Computed values

F adsorbed on clean Cu(111), coverage 6.1 nm⁻², removal of one surface atom as CuF2(g), A = 0.66 nm² per surface cell by r²SCAN+rVV10 (remark: not checked against measurements; an upper bound) -> minimum removal energy over the sites sampled, any ligands coming from the surface 4.62 eV
diamond cubic Si [Fd-3m], Li on Si's site by DD-RSH-CAM -> highest stable charge state 1 e